Calculated properties

## a-In–Ga–Zn–O with cation ratio In:Ga:Zn = 1:4:1, H on metal at an O vacancy holding two H (charge +2)
LAK on r²SCAN geometries results
remark: such values missed their lab check, which had only other elements; a learned potential made the glass; some sites aren't minima in HSE06; some sites include a lasting rearrangement of the glass
²H nuclear quadrupole coupling constant C_Q (mean absolute value, 9 sites): 0.073 MHz
lowest absolute value of C_Q(²H) across 9 sites: 0.042 MHz
upper end of the range of ²H C_Q magnitudes at 9 sites: 0.104 MHz
1σ scatter of absolute ²H C_Q values over 9 sites: 0.019 MHz
site-averaged ²H quadrupolar coupling magnitude abs(C_Q) over 3 sites bonded to 1 Ga: 0.078 MHz
site-averaged ²H quadrupolar coupling magnitude abs(C_Q) over 3 sites bonded to 2 Ga: 0.091 MHz